rev-vdW-DF2 gives solid In(C11H24N3)3 (C11H24N3 has SMILES CCN(CC)C(=NC(C)C)[N-]C(C)C) (crystal of discrete molecules packed in C2/c, 2 f.u. in the primitive cell) a mean In–N bond distance of 2.292 angstrom, a shortest intermolecular hydrogen–hydrogen contact distance of 2.06 angstrom, a smallest intermolecular C–H separation of 2.84 angstrom and a shortest intermolecular carbon–carbon contact distance of 3.63 angstrom.